Computed values

fluorine-passivated α-Al2O3(0001) with 15.3 fluorine atoms per nm², reaction Al* + 3 F* + NMe3(g) → Al vacancy + AlF3(NMe3)(g) at a top Al atom (originally bonded to 3 O and 3 F), 1.37 nm² cell; ωB97M-V//r2SCAN+rVV10 (remark: not checked against measurements); energy of the overall reaction per atom removed: 2.61 eV